Q: What does DFT-LDA give for hcp elemental tantalum?
A: The density of states within about 0.2 eV of the Fermi level is 1.202 states/eV per atom and the mean Fermi velocity is 5.392 10⁵ m/s.

Task: estimate the r²SCAN result for ordered Sn₀.₂₅Si₀.₂₅Ge₀.₅ (P4̄m2).
Answer: lattice constant a 4.111 Å, lattice constant c 23.44 Å, density 4.896 g/cm³ and mean distance to the nearest neighbour 2.494 Å

Q: What does GGA-PBE give for HgAuPd₂ (Fm3̄m)?
A: The density of states within about 0.2 eV of the Fermi level is 0.289 states/eV per atom and the mean Fermi velocity is 8.180 10⁵ m/s.

Task: estimate the DFT-LDA result for InNiPt₂ (C2/m).
Answer: volume 14.7 Å³/atom